1. AuVF7 [Pm]: r2SCAN+U largest atom-resolved magnetic moment 0.29 μ_B, magnetisation μ0M 0.00 T, FM stabilisation energy against the most favourable competing order -14.6 meV per magnetic atom
2. KCo2F7 [P21/c]: r2SCAN meta-GGA largest atom-resolved magnetic moment 3.01 μ_B, magnetisation μ0M 0.00 T
3. Ra2AgO3 [P-1]: r2SCAN meta-GGA (remark: the magnetic order is undecided) largest atom-resolved magnetic moment 0.36 μ_B, magnetisation μ0M 0.00 T, FM stabilisation energy against the most favourable competing order 0.0 meV per magnetic atom
4. Ir2Os3ReO12 [P2/m]: DFT (PBEsol) (remark: the magnetic order is undecided) largest atom-resolved magnetic moment 0.46 μ_B, magnetisation μ0M 0.07 T, spin polarization ratio at the Fermi energy (absolute value) 11 %, FM stabilisation energy against the most favourable competing order 1 meV per magnetic atom
5. LiTa2S4 [P-6m2]: r2SCAN meta-GGA largest atom-resolved magnetic moment 0.33 μ_B, magnetisation μ0M 0.04 T, spin polarization ratio at the Fermi energy (absolute value) 28 %, FM stabilisation energy against the most favourable competing order 0.0 meV per magnetic atom
6. cesium manganese trichloride [R-3m]: DFT (PBE) largest atom-resolved magnetic moment 4.32 μ_B, magnetisation μ0M 0.00 T, FM stabilisation energy against the most favourable competing order -61 meV per magnetic atom
7. Mn2Ni2Be [I4/mmm]: r2SCAN+rVV10 largest atom-resolved magnetic moment 3.54 μ_B, magnetisation μ0M 0.00 T, spin polarization ratio at the Fermi energy (absolute value) 0.0 %
8. Na4Fe7O12 [C2]: r2SCAN meta-GGA largest atom-resolved magnetic moment 3.84 μ_B, magnetisation μ0M 0.00 T, FM stabilisation energy against the most favourable competing order -65 meV per magnetic atom
9. YCo2Ni [R-3m]: r2SCAN meta-GGA largest atom-resolved magnetic moment 1.66 μ_B, magnetisation μ0M 0.00 T, spin polarization ratio at the Fermi energy (absolute value) 0.0 %, FM stabilisation energy against the most favourable competing order -18 meV per magnetic atom
10. ScIBr [P21/m]: r2SCAN+rVV10 largest atom-resolved magnetic moment 0.57 μ_B, magnetisation μ0M 0.00 T, FM stabilisation energy against the most favourable competing order -3 meV per magnetic atom
11. Gd8C4Br3 [R-3m]: r2SCAN+rVV10 largest atom-resolved magnetic moment 7.06 μ_B, magnetisation μ0M 0.00 T, spin polarization ratio at the Fermi energy (absolute value) 0.0 %, FM stabilisation energy against the most favourable competing order -19 meV per magnetic atom
12. GdIr4B4 [P42/n]: DFT (PBE) largest atom-resolved magnetic moment 6.89 μ_B, magnetisation μ0M 0.00 T, spin polarization ratio at the Fermi energy (absolute value) 0.0 %
13. inverse Heusler Mn2RuSn [F-43m]: r2SCAN meta-GGA largest atom-resolved magnetic moment 3.78 μ_B, magnetisation μ0M 0.00 T, spin polarization ratio at the Fermi energy (absolute value) 0.0 %, FM stabilisation energy against the most favourable competing order -21 meV per magnetic atom
14. Sc5ZnGa2 [R-3m]: r2SCAN meta-GGA largest atom-resolved magnetic moment 0.60 μ_B, magnetisation μ0M 0.19 T, spin polarization ratio at the Fermi energy (absolute value) 40 %, FM stabilisation energy against the most favourable competing order 7.4 meV per magnetic atom
15. CoRu2O6 [P-31m]: r2SCAN+U largest atom-resolved magnetic moment 2.48 μ_B, magnetisation μ0M 0.36 T, FM stabilisation energy against the most favourable competing order -125 meV per magnetic atom
16. manganese difluoride [Pa-3]: r2SCAN+U largest atom-resolved magnetic moment 4.30 μ_B, magnetisation μ0M 0.00 T, FM stabilisation energy against the most favourable competing order -14 meV per magnetic atom; vs measured: MnF2 (rutile, P42/mnm): ordered moment 5 μB (for Mn)
17. Li2Mn2Hg13O3 [Cm]: r2SCAN meta-GGA largest atom-resolved magnetic moment 3.89 μ_B, magnetisation μ0M 0.01 T, spin polarization ratio at the Fermi energy (absolute value) 19 %, FM stabilisation energy against the most favourable competing order -134 meV per magnetic atom
18. EuRh3B [Pm-3m]: DFT (PBE) largest atom-resolved magnetic moment 6.41 μ_B, magnetisation μ0M 0.91 T, spin polarization ratio at the Fermi energy (absolute value) 56 %, FM stabilisation energy against the most favourable competing order 27 meV per magnetic atom
19. TaFe3B2 [P6/mmm]: DFT (PBE) largest atom-resolved magnetic moment 0.32 μ_B, magnetisation μ0M 0.17 T, spin polarization ratio at the Fermi energy (absolute value) 48 %, FM stabilisation energy against the most favourable competing order 8 meV per magnetic atom
20. thiospinel copper thiochromite: r2SCAN meta-GGA largest atom-resolved magnetic moment 2.68 μ_B, magnetisation μ0M 0.50 T, spin polarization ratio at the Fermi energy (absolute value) 61 %, FM stabilisation energy against the most favourable competing order 42 meV per magnetic atom; vs measured: saturation moment per atom 0.654 μB (spinel, 4 K)
21. europium(III) oxybromide [P4/nmm]: DFT (PBE) largest atom-resolved magnetic moment 6.04 μ_B, magnetisation μ0M 0.98 T, spin polarization ratio at the Fermi energy (absolute value) 100 %, FM stabilisation energy against the most favourable competing order 1 meV per magnetic atom
22. V2RhIr [Pmmm]: r2SCAN meta-GGA largest atom-resolved magnetic moment 0.38 μ_B, magnetisation μ0M 0.00 T, spin polarization ratio at the Fermi energy (absolute value) 0.0 %, FM stabilisation energy against the most favourable competing order -2 meV per magnetic atom
23. CsCoS2 [Immm]: r2SCAN meta-GGA largest atom-resolved magnetic moment 2.25 μ_B, magnetisation μ0M 0.00 T, FM stabilisation energy against the most favourable competing order -49 meV per magnetic atom
24. U5ON3 [P3m1]: r2SCAN meta-GGA (remark: the magnetic order is undecided) largest atom-resolved magnetic moment 1.73 μ_B, magnetisation μ0M 0.19 T, spin polarization ratio at the Fermi energy (absolute value) 6 %, FM stabilisation energy against the most favourable competing order -7 meV per magnetic atom